crystal, space group, system, functional, remark, result
Si0.5Ge0.5(100)-(2×1):H (one H per dimer atom), -, "etch step H2O2(g) → H2O (near the surface, with no covalent bond to it) + O (on the site's neighbour Ge and a further Ge), with the surface's Ge-Ge parted (the first reaction of H2O2 near the Si-Ge back bond of (*Ge)(*GeH)(*Si)SiH), near the site: one Ge that starts bonded to Si at 2.40, Ge at 2.43, Ge at 2.45 and Ge at 2.45 Å, 1.22 nm² cell", RPBE//r2SCAN+rVV10, r2SCAN+rVV10 missed its lab check on barriers; another bond may react more easily; one random arrangement of the alloy, ΔE‡ relative to the adsorbed reactants 0.72 eV; ΔE_TS vs. isolated reactants 0.81 eV; effective barrier (largest energy rise from an earlier to a later state along the pathway) 0.81 eV
Al substituting for Co at the coincidence interface of Si-terminated CoSi2(111) with N-terminated wurtzite AlN(000-1), -, "1 solute per 1.10 nm², 9:13 surface unit cell match, twist angle 13.9°, AlN strain 0.7% and 0.7%", DFT-PBEsol, "not checked against measurements; an idealized interface, with no sites tried inside the AlN", "minimum segregation energy over all sites, relative to a substitutional site in bulk CoSi2 (negative if bound) -2.03 eV"
"slab model of the orthorhombic Pca21 ZrO2 (100) surface (free-standing, 6 cation layers)", -, "polar axis along c, 1×2 supercell, clean surfaces, 2 Ga substituting for Zr in the outermost cation layer, 1 O vacancy, both per 51 Å² supercell", r2SCAN on r2SCAN+rVV10 geometries, not checked against measurements; the doped film is only metastable, "energy of solution per Ga ion, β-Ga2O3 taken up, monoclinic ZrO2 given off -0.088 eV per Ga; ΔE_vac(doped) − ΔE_vac(undoped) with ΔE_vac taken as dopant-side face minus far face 0.39 eV"
amorphous Al2O3 on β-Ga2O3(-201), -, Al atom (bonded to 4 O at 1.73 to 1.78 Å; 2.2 Å from the defect's centre; 2.9 Å into the amorphous Al2O3 from the interface) at an O vacancy (charge +2; 1.0 Å into the amorphous Al2O3 from the interface) in a stack, HSE06 ΔSCF, atoms' shifts narrowly missed their lab check; one small model of the interface; the glass has partly ordered; the frozen core made Al's shifts 12% off in test molecules, Al 2p binding energy shift relative to the average inside the defect-free amorphous Al2O3 0.78 eV
amorphous InGaZnO_x (In/Ga/Zn molar ratio 1/3/6), -, "O atom (bonded to 2 In, 1 Ga and 1 Zn at 2.04 to 2.24 Å), quenched structure 6, no defects", r2SCAN with semicore states, such values missed their lab check; a learned potential made the glass, ¹⁷O NMR quadrupolar coupling parameter C_Q 2.51 MHz
THF⁺ + W(CO)4 + 2 e⁻ channel of gas-phase electron-impact ionization of W(CO)4(thf), -, thf: tetrahydrofuran, ωB97M-V//ωB97X-D3(BJ), not checked against measurements, 0 K thermochemical limit for the reaction 10.77 eV
single interstitial La atom in a-Y2O3, -, "defect charge +3, ensemble average over cells", DD-PBE0 on r2SCAN geometries, "not checked against measurements; a learned potential made the glass; may be too low, as a lower state was found; a lower path may be missing", E_m for migration 10 Å away from the lowest-energy site 4.95 eV
(101)-oriented alpha-cristobalite SiO2 with a silanol number of 4.9 OH/nm2 (all single silanols), -, "reaction O-AlMe(OiPr)* + NH2 → O-AlMe(OCMe2)* + NH3 (hydrogen abstraction by a radical; following O-H* + AlMe2(OiPr) → O-AlMe(OiPr)* + CH4; the grafted Al is bonded to one O and one OH of the surface), simulation box cross-sectional area: 1.63 nm2", r2SCAN+rVV10, the saddle may be that of another motion, change in outward dipole moment per cell from the initial surface to the transition state 0.47 e Å
bare MgO(100), -, "band of the antisymmetric deformation of CH3 bonded to N (mixed with the antisymmetric deformation of CH3 bonded to Si; 4 modes per cell) at the reacting site after the step SiMe3(NMe2) → SiMe3* + NMe2*, 1.4 nm² cell", HSE06-D3(BJ), such values missed their lab check in r2SCAN+rVV10; the product may have lower forms, intensity-weighted average harmonic wavenumber 1502 cm-1
HfS2, P-3m1, "1T, (0001)[2-1-10] shear deformation, relaxed-stress conditions for all other components", rev-vdW-DF2, "the indices depend on the axes' setting, which may be turned 180° about c from the usual one", true shear stress τ at γ = 1.4% 0.15 GPa; true shear stress τ at γ = 3.5% 0.34 GPa; true shear stress τ at γ = 5.2% 0.46 GPa; true shear stress τ at γ = 6.1% 0.50 GPa; true shear stress τ at γ = 7% 0.53 GPa; true shear stress τ at γ = 8.7% 0.55 GPa
atomic O adsorbed on Ir(211) precovered with 1.6 (MeCp) per nm², -, 1.82 nm² cell, r2SCAN+rVV10//rev-vdW-DF2, the same calculation in rev-vdW-DF2 missed its lab check on clean surfaces; the clean surface's cell may differ in width, ΔΔE_ads vs. clean surface (positive = weaker binding) 0.00 eV
zinc-blende BP, -, point defect Ar_i, r2SCAN with HSE06 band edges, the carriers may be the host's own; a lower state may be missing, donor level (0/+1) above E_v 0.86 eV; donor level (0/+1) below E_c 1.10 eV
"CH3-precovered (5.4 nm⁻²), Si-terminated CoSi2(111) with adsorbed Co(CH2CHCH2)(CO)3", -, slab area 1.49 × 10⁻¹⁴ cm² per cell, rev-vdW-DF2, this method missed its lab check on clean surfaces; the surface itself rearranges; it binds differently on the clean surface, ΔΔE_ads vs. clean surface (positive = weaker binding) -1.14 eV
CdTe, F-43m, "Te vacancy at the Cd core of the 30° Shockley partial, Burgers vector 1/6⟨112⟩, line along ⟨110⟩, glide plane (111), core structure: glide set, unreconstructed, one defect per 18.5 Å of line", DFT-r2SCAN, this method missed its lab check in Si, "defect–dislocation binding energy at midgap E_F, q = 0 at the core and q = +2 in the bulk, positive for attraction 0.33 eV; E_b to the dislocation (q = +2, E_b > 0 attractive) -0.36 eV; E_b to the dislocation (q = 0, E_b > 0 attractive) 0.72 eV"
gas-phase formation of WHCl4 and GeH3Cl from WCl5 and GeH4 via ligand exchange, -, -, PBE0-D3(BJ)//ωB97X-D3(BJ), not checked against measurements; strong spin-orbit coupling is left out, enthalpy of the doublet transition state relative to the separated reactants at 298 K 64.0 kJ/mol
ZnO, -, "F_O–N_O, charge +1, Cs symmetry, atom: the defect's N, with 4 Zn as neighbours", DFT-r2SCAN, -, "highest local vibrational mode (LVM) frequency with only this atom allowed to move 600 cm-1; Einstein-oscillator wavenumber ν̃_E for one atom vibrating along its second-stiffest axis in an otherwise rigid lattice 506 cm-1; ν̃_E (softest axis, all other atoms fixed) 431 cm-1"